Calculated properties

Calculations on one HCl molecule in organosilicate glass (SiCOH) with two methyl groups to three Si (modelled as Si27C18O45H54) (at one cell's bottleneck, centred 1.64 Å from the nearest atom of the undisturbed glass, closest contact H to O 1.78 Å, at the transition state) with r2SCAN+rVV10 (remark: the glass is a bond-switching model; what the saddle joins is unconfirmed; one of the path's saddles is unconfirmed, so the barrier may be too low; a lower path may be missing; the top is approximate, as no saddle converged) yield a sum of the net Bader charges of the molecule's atoms of -0.02 e, a bond length r of the molecule of 1.307 Å, a max. glass-atom displacement of 1.52 Å and a glass deformation energy E_def of 0.40 eV.
With r2SCAN+rVV10, we obtain for perovskite SrTiO3 ((111) film at 0% biaxial strain, space group R3c) (remark: not checked against measurements; its symmetry isn't settled) an average bond length d_av of Sr of 2.743 Å, a minimum Sr bond distance d_min of 2.647 Å, a Sr effective coordination number of 11.7, a maximum deviation of strontium from its ideal crystallographic position of 0.04 Å, an average bond length d_av of Ti of 1.948 Å and a minimum Ti bond distance d_min of 1.918 Å.
With rev-vdW-DF2//r2SCAN+rVV10, we obtain for bis(ethylcyclopentadienyl)ruthenium adsorbed on a full inhibitor layer of trichloro(propyl)silane (bound by Si(nPr)Cl3 → SiC3H7Cl* + 2 Cl*; 1.3 per nm²), less one molecule per cell, on bare Ru(0001) (1.57 nm² cell) (remark: not checked against measurements) a ΔE_ads for the molecularly adsorbed state (negative = stable) of -2.38 eV.
With r²SCAN, we obtain for an O atom (neighbours Ga at 1.86 Å (which has 3 O), Zn at 2.02 Å (5 O), In at 2.39 Å (6 O), In at 2.41 Å (6 O); 2.91 Å from the defect) at an O vacancy (charge +1; the missing O was bonded to 1 In, 1 Ga and 2 Zn; nearest metals Ga at 1.8 Å, Zn at 2.2 Å, Zn at 2.3 Å, In at 2.5 Å and Zn at 3.5 Å) in amorphous phase of In-Ga-Zn-O with 2:1:3 cation stoichiometry (remark: not checked against measurements; a learned potential made the glass; this form is never the stable one in HSE06) a ¹⁷O Fermi contact term of -36.9 MHz, a principal value of A(¹⁷O) with the smallest magnitude of -25.8 MHz, a principal ¹⁷O hyperfine coupling constant of intermediate magnitude of -25.9 MHz and a largest-magnitude principal value of the ¹⁷O hyperfine tensor of -58.9 MHz.
With rev-vdW-DF2//r2SCAN+rVV10, we obtain for H2O adsorbed on a full inhibitor layer of butanal (bound by butanal → C4H7O* + ½ H2; 4.0 per nm²) on bare W(110) surface (supercell area of 1.48 nm²) (remark: r2SCAN+rVV10 missed its lab check on layers' densities and losses) a ΔE_ads for the molecularly adsorbed state (negative = stable) of -0.63 eV.
Calculations on the gas-phase reaction CoCp(CO) + HOSiH2OSiH2OH → CoH(OSiH2OSiH2OH)Cp(CO) (second reactant: a molecular model of a pair of neighbouring silanols; surface modeled: silica) with PBE0-D3(BJ)//ωB97X-D3(BJ) (remark: not checked against measurements; a proton relay through the neighboring OH wasn't searched, and can be far lower) yield a Δ‡H at 298 K (singlet PES, referenced to separated reactants) of 84.1 kJ/mol.
Calculations on the gas-phase dissociative ionization e⁻ + SiH(OMe)2 → SiH(OMe)⁺ + OCH3 + 2 e⁻ with B2GP-PLYP-D3(BJ)//ωB97X-D3(BJ) (remark: not checked against measurements) yield a thermodynamic energy threshold E_thr at 0 K of 11.67 eV.
Calculations on free-standing monolayer 1H-MoTe2 with O in place of one Te of the upper face (periodically repeated sheet, 63 atoms in the repeat unit) with HSE06+rVV10 on r2SCAN+rVV10 geometries yield a highest filled level relative to the vacuum (upper face) of -5.37 eV and a lowest empty level relative to the vacuum (upper face) of -3.89 eV.